Within r2SCAN+rVV10, defect chalcopyrite Ga₂CdTe₄ is found to have a minimum Ga–Te interatomic distance of 2.63 Å and a minimum Cd–Te interatomic distance of 2.82 Å.

TiNb3O6 (R-3) was studied in r2SCAN+U, where its minimum Ti–O interatomic distance equals 1.88 Å and its minimum Nb–O interatomic distance equals 2.05 Å.